First-principles data

BiInS3 (P21/m), F on S's site, site 2e at 0.43 0.25 0.15, in the growth that favours it most
functional: r2SCAN+rVV10 with HSE06 band edges
remark: further charges may be stable
formation energy with Fermi level at valence band top (charge +1): -0.73 eV
formation energy with Fermi level at valence band top (charge 0): 1.18 eV

O9 Te4 (R-3, no. 148), neutral point defect v_{Te}, site 18f at 0.02 0.28 0.58, Te-rich
functional: r2SCAN+rVV10
change of net moment: 0.0 μB

barium hexafluoridoplatinate(IV) (R-3m, no. 166), (10-10) surface, terminated by F over 2 F and BaPt, from the bulk band edges
functional: HSE06
electron affinity: 4.53 eV

3R-MoTe2 (R3m), interstitial Mo
functional: r2SCAN+rVV10 with HSE06 band edges
remark: further charges may be stable
transition level above valence band (+2/+1): 0.36 eV
transition level below conduction band (+2/+1): 0.88 eV
transition level above valence band (+1/0): 1.18 eV
transition level below conduction band (+1/0): 0.06 eV